First-principles data

When a surface Hf atom (bonded to 6 O, and to N of the adsorbate; 1.1 Å below the adsorbate-free surface's top heavy atom) beside intact adsorbed HNMe2 on OH-terminated m-HfO$_{2}$(001) (7.6 bridging OH nm⁻²) (adsorbed at a surface density of 0.95 × 10¹⁴ per cm²) is calculated with PBEsol ΔSCF on r2SCAN+rVV10 geometries (remark: its lab check passed, but had no case like this; less sure for a transition metal in a compound), the Hf 4f7/2 core-level shift with respect to the substrate line is -0.02 eV.